Calculated properties

CsCl-type CsH (110) surface, 13.6 Å slab by PET-OMat-S (machine-learned potential) => surface energy 0.1 J m-2
Ga₃AlAs₃Sb (010) surface [Cm, no. 8], 6.1 Å slab by MACE-MPA-0 (machine-learned potential) => surface energy 0.5 J m-2
HfSnO4 [Cmmm], (100) surface, 13.6 Å film by DFT-PBEsol => surface energy 1.0 J m-2
Ru-Rh compound Ru₃Rh [Pmmn, no. 59], (010) face, 4.3 Å slab by DFT-PBEsol (remark: doubtful: it includes the strain energy of another functional's geometry) => surface energy 2.9 J m-2